Mo2SSe2Te in #12, nanosheet, 1 layer; rVV10 (remark: doubtful); electron affinity: 3.7 eV
K2NaSbO4(100) in #82, 9.2 Å film; r²SCAN; electron affinity: 3.1 eV
NbPo2H in #160, nanosheet, 3 layers; r²SCAN+D3(BJ); electron affinity: 3.6 eV
BaIrSbO6(11-20) in #149, 5.3 Å film; BLYP; electron affinity: 4.1 eV
zinc monoselenide(11-20) in #160, 6.0 Å film; LDA; electron affinity: 3.9 eV [observed: ZnSe (F-43m): electron affinity = 4.09 eV (approximate value)]
aluminium sulphide(100) in #12, 7.4 Å film; rev-vdW-DF2; electron affinity: 4.6 eV
MgAg2GeSe4(100) in #82, 5.9 Å film; HSE06; electron affinity: 3.5 eV
α-cristobalite SiO2 in P41212, (101) surface, 4.1 Å film; r²SCAN; electron affinity: 2.3 eV [observed: SiO2 (phase not stated): electron affinity = 0.9 eV]
CsTiO6I in P312, (11-20) surface, 5.2 Å film; vdW-DF2; electron affinity: 4.9 eV
FrICl2(10-10) in #166, 10.9 Å film; r²SCAN; electron affinity: 3.6 eV
potassium sodium niobium oxide K2NaNbO4 in #82, (100) facet, 11.4 Å film; r²SCAN; electron affinity: 1.3 eV
ScSe2 in C2/m, (001) surface, 5.2 Å film; LDA; electron affinity: 4.4 eV
intermetallic RbMgBi(100) in #129, 12.4 Å film; r²SCAN; electron affinity: 2.7 eV
GaBNP in C2/m, sheet, 5 layers; HISS+SOC; electron affinity: 3.7 eV
CuAlSeTe(010) in #9, 12.2 Å film; HSE06; electron affinity: 3.7 eV
potassium sodium iridium hydride K2NaIrH6 in #225, (110) facet, 5.7 Å film; HISS; electron affinity: 1.5 eV
AlSiCN(11-20) in #156, 6.2 Å film; MVS; electron affinity: 2.7 eV
In2Al2PAs3(11-20) in #156, 10.3 Å film; r²SCAN; electron affinity: 3.8 eV
Mg2VI6 in P-31m, sheet, 2 layers; rVV10; electron affinity: 3.4 eV
CdMn2Br6 in P-31m, sheet, 1 layer; BEEF-vdW; electron affinity: 4.6 eV
ZnPS3, nanosheet; r²SCAN; electron affinity: 3.2 eV
In2Ga6Se7S, Te substituting for Se (site 1 of 7) in a sheet, 1 in 14; PBEsol+D3(BJ); electron affinity: 3.9 eV
ordered Mg0.5Cd0.5S(100) in #115, 6.1 Å film; HLE17; electron affinity: 4.2 eV
trilithium niobate(110) in #31, 8.5 Å film; PBEsol; electron affinity: 1.2 eV
Ge2PtSe2Te2 in #12, nanosheet, 2 layers; r²SCAN+D3(BJ); electron affinity: 4.9 eV
ordered PbS0.25Se0.75(100) in #11, 8.6 Å film; r²SCAN; electron affinity: 3.3 eV
Sr2CrN3 in P-1, (001) surface, 12.1 Å film; TASK; electron affinity: 1.3 eV
CsTaSBr4(100) in #5, 16.9 Å film; PBEsol; electron affinity: 4.6 eV
AsP, sheet; r²SCAN; electron affinity: 4.0 eV
InGaSSe(100) in #31, 11.7 Å film; LDA; electron affinity: 4.7 eV
Bi2Se2Te in #160, nanosheet, 1 layer; r²SCAN+D4 (remark: doubtful); electron affinity: 4.4 eV
Ga3N2P(110) in #36, 10.2 Å film; PBEsol; electron affinity: 4.1 eV